DFT results

| formula | system | method | remark | log10 of the uptake rate ratio of Ru(0001) to SiOCH at 150 °C | log10 of the uptake rate ratio of Ru(0001) to SiOCH at 250 °C | log10 of the uptake rate ratio of Ru(0001) to SiOCH at 350 °C |
|---|---|---|---|---|---|---|
| uncovered Ru(0001) compared with a SiOCH surrogate, methylated amorphous SiO$_{2}$ carrying 2.8 Si-bound CH$_{3}$ and 1.4 OH per nm² | initial uptake of RuO4 after the inhibitor trimethoxy(propyl)silane (100 Pa; a full layer wherever it stays), gas-phase precursor at a pressure of 10 Pa | transition-state theory on rev-vdW-DF2//r2SCAN+rVV10 (no better than guessing on published processes) | this method missed its lab check on sticking probabilities; first steps on ideal surfaces, not a film's selectivity; one patch of a glass that a learned potential made; the slab may have a lower form; this approach missed its lab check on selectivity; uptake on Ru(0001) may be too high; uptake on SiOCH may be too low | 13.8 | 11.9 | 10.6 |